Within r2SCAN+rVV10, Cs2Tl2TeSe2 in C2/m is found to have a nearest-neighbour bond length d(Tl–Se) of 2.90 Å, a nearest-neighbour bond length d(Tl–Te) of 2.94 Å and a nearest-neighbour bond length d(Cs–Se) of 3.72 Å. Within r2SCAN, NbMnGaC in P-3m1 is found to have a nearest-neighbour bond length d(Mn–C) of 2.02 Å, a nearest-neighbour bond length d(Nb–C) of 2.16 Å and a nearest-neighbour bond length d(Mn–Ga) of 2.69 Å. La4AgAu3 in Pm was studied in r2SCAN, where its nearest-neighbour bond length d(Ag–Au) equals 3.01 Å, its closest Au–Au contact distance equals 3.12 Å and its nearest-neighbour bond length d(La–Au) equals 3.12 Å. Ti6ZnSe2 in P-62m was studied in r2SCAN, where its nearest-neighbour bond length d(Ti–Zn) equals 2.48 Å and its nearest-neighbour bond length d(Ti–Se) equals 2.60 Å. Re3Te8Cl3 in P21212 was studied in r2SCAN+rVV10, where its nearest-neighbour bond length d(Te–Cl) equals 2.41 Å, its nearest-neighbour bond length d(Re–Te) equals 2.66 Å, its closest Re–Re contact distance equals 2.67 Å and its closest Te–Te contact distance equals 2.77 Å. Within r2SCAN, Na2PdP in Cmcm is found to have a nearest-neighbour bond length d(Pd–P) of 2.32 Å and a nearest-neighbour bond length d(Na–P) of 2.92 Å. Within r2SCAN, La2Ni16Cu in R3m is found to have a nearest-neighbour bond length d(Ni–Cu) of 2.36 Å, a closest Ni–Ni contact distance of 2.36 Å, a nearest-neighbour bond length d(La–Ni) of 2.94 Å and a nearest-neighbour bond length d(La–Cu) of 2.97 Å. Ba3PtSb2 in Pnma was studied in r2SCAN+rVV10, where its nearest-neighbour bond length d(Pt–Sb) equals 2.84 Å and its nearest-neighbour bond length d(Ba–Pt) equals 3.23 Å. Ir2CuGe in Fm-3m was studied in r2SCAN, where its nearest-neighbour bond length d(Ir–Cu) equals 2.59 Å and its nearest-neighbour bond length d(Ir–Ge) equals 2.59 Å. Na6FeF8 in Immm was studied in r2SCAN+U, where its nearest-neighbour bond length d(Fe–F) equals 2.06 Å and its nearest-neighbour bond length d(Na–F) equals 2.30 Å. Within r2SCAN, PdAuIn4 in P4/mmm is found to have a nearest-neighbour bond length d(Pd–In) of 2.77 Å and a nearest-neighbour bond length d(Au–In) of 2.84 Å. Ca2Ni2In in Cmmm was studied in r2SCAN, where its closest Ni–Ni contact distance equals 2.33 Å, its nearest-neighbour bond length d(Ni–In) equals 2.70 Å and its nearest-neighbour bond length d(Ca–Ni) equals 2.96 Å. Within r2SCAN, SrCaHf2O6 in Imm2 is found to have a nearest-neighbour bond length d(Hf–O) of 2.07 Å, a nearest-neighbour bond length d(Ca–O) of 2.38 Å and a nearest-neighbour bond length d(Sr–O) of 2.44 Å. Within r2SCAN, In6Ga7 in R-3m is found to have a closest Ga–Ga contact distance of 2.82 Å, a closest In–In contact distance of 3.08 Å and a nearest-neighbour bond length d(In–Ga) of 3.09 Å. Within r2SCAN, K2MgZn3F12 in R-3m is found to have a nearest-neighbour bond length d(Zn–F) of 1.91 Å, a nearest-neighbour bond length d(Mg–F) of 1.97 Å and a nearest-neighbour bond length d(K–F) of 2.80 Å. Within r2SCAN, Rb2CaCu3F12 in C2/m is found to have a nearest-neighbour bond length d(Cu–F) of 1.86 Å, a nearest-neighbour bond length d(Ca–F) of 2.27 Å and a nearest-neighbour bond length d(Rb–F) of 2.82 Å.